| compound | case | method | shortest As-Si distance from the solute [Å] | q_Bader of the As solute [e] | local magnetic moment of the As solute from Hirshfeld analysis [μB] | Voronoi volume of the As solute [Å3] |
|---|---|---|---|---|---|---|
| interstitial As at the Σ13 (510)[001] symmetric tilt grain boundary in diamond-cubic Si | most stable site, charge 0, one solute atom per 1.51 nm² | r2SCAN meta-GGA | 2.29 | -0.87 | 0.42 | 21.9 |